amorphous InGaZnO4 (cooled at 270 K/ps), O atom (bonded to 1 In and 3 Ga; to 1 In and 2 Ga without the defect; 2.83 Å from the defect) at an O vacancy holding one H (charge +1; as H on metal; the missing O was bonded to 1 In and 2 Ga; nearest metals Ga at 1.8 Å, Ga at 2.0 Å, In at 2.5 Å, In at 3.2 Å and Zn at 3.2 Å) | DFT-r2SCAN (remark: such values missed their lab check; a learned potential made the glass; includes a lasting rearrangement of the glass; the sign means little, as η is near 1) | quadrupole coupling C_Q of ¹⁷O: 3.93 MHz | field-gradient asymmetry η: 0.98